DFT results

MgGeN2 (magnesium germanium nitride) in Cm, nitrogen antisite on the germanium site (NGe), site 2a at 0.5 0 0.51
functional: r2SCAN with HSE06 band edges
unpaired electrons (charge +1): 0.00
unpaired electrons (charge 0): 1
unpaired electrons (charge -1): 0.00

coesite (silicon dioxide), substitutional aluminum impurity at the silicon site (AlSi), site 8f at 0.22 0.41 0.46
functional: r2SCAN with HSE06 band edges
remark: further charges may be stable
unpaired electrons (charge 0): 1
unpaired electrons (charge -1): 0.00

SrIn2Se4 in Fddd, In on Se's site, site 32h at 0.02 0.25 0.59
functional: r2SCAN+rVV10 with HSE06 band edges
remark: further charges may be stable
unpaired electrons (charge +3): 0.00
unpaired electrons (charge +1): 0.00
unpaired electrons (charge 0): 1
unpaired electrons (charge -1): 0.00

ordered In0.5Al0.5N in Pna2_1, aluminum-site vacancy (VAl)
functional: r2SCAN with HSE06 band edges
remark: further charges may be stable
unpaired electrons (charge -3): 0.00

BaMg3(CO3)4 in R32, Cl on O's site, site 9e at 0.87 0 0.5
functional: r2SCAN with HSE06 band edges
unpaired electrons (charge +1): 0.00
unpaired electrons (charge 0): 1
unpaired electrons (charge -1): 0.00

CdC4N2H4Cl2 in C2/m, nitrogen-site vacancy (VN)
functional: r2SCAN+rVV10 with HSE06 band edges
unpaired electrons (charge 0): 1
unpaired electrons (charge -1): 0.00

normal spinel magnesium orthotitanate, oxygen-site vacancy (VO)
functional: r2SCAN with HSE06 band edges
unpaired electrons (charge +2): 0.00
unpaired electrons (charge +1): 1
unpaired electrons (charge 0): 0.00

SrCa8As6 in R-3, As vacancy
functional: r2SCAN+rVV10 with HSE06 band edges
remark: further charges may be stable
unpaired electrons (charge +2): 1
unpaired electrons (charge +1): 0.00

La2Pd2O5 (lanthanum palladium oxide) in P4_2/m, lanthanum self-interstitial (La_i)
functional: r2SCAN with HSE06 band edges
remark: further charges may be stable
unpaired electrons (charge +3): 0.00
unpaired electrons (charge +2): 1
unpaired electrons (charge +1): 0.00

Na4AgF5 (sodium silver fluoride) in Immm, sodium self-interstitial (Na_i)
functional: r2SCAN with HSE06 band edges
remark: further charges may be stable
unpaired electrons (charge +1): 0.00
unpaired electrons (charge 0): 1

Ag2GaBSe4 in I-4, Ga vacancy
functional: r2SCAN with HSE06 band edges
unpaired electrons (charge +2): 1
unpaired electrons (charge +1): 0.00
unpaired electrons (charge 0): 1
unpaired electrons (charge -1): 0.00
unpaired electrons (charge -3): 0.00

Y2Mo3O12 (yttrium molybdate) in Pba2, substitutional zirconium impurity at the yttrium site (ZrY), site 4c at 0.19 0.5 0.47
functional: r2SCAN with HSE06 band edges
remark: further charges may be stable
unpaired electrons (charge +1): 0.00
unpaired electrons (charge 0): 1

PbUO2(SeO3)2 in Pmc21, interstitial H
functional: r2SCAN with HSE06 band edges
unpaired electrons (charge +1): 0.00
unpaired electrons (charge 0): 1

ZnIn2Se2S2 in P1, substitutional magnesium impurity at the indium site (MgIn), site 1a at 0.5 0.49 0.0
functional: r2SCAN+rVV10 with HSE06 band edges
remark: further charges may be stable
unpaired electrons (charge 0): 1
unpaired electrons (charge -1): 0.00

Ca4TiN4 in P-1, Ti on Ca's site, site 2i at 0.26 0.77 0.52
functional: r2SCAN with HSE06 band edges
remark: further charges may be stable
unpaired electrons (charge +2): 0.00
unpaired electrons (charge +1): 1

NaLi3SiO4 in I4_1/a, substitutional iron impurity at the lithium site (FeLi), site 16f at 0.0 0.39 0.32
functional: r2SCAN with HSE06 band edges
unpaired electrons (charge +2): 5
unpaired electrons (charge +1): 4
unpaired electrons (charge 0): 3
unpaired electrons (charge -1): 2